Calculated properties

Within r2SCAN+rVV10, 1T-HfSe2 is found to have a lowest zone-center optical phonon frequency (negative if imaginary) of 105.6 cm-1.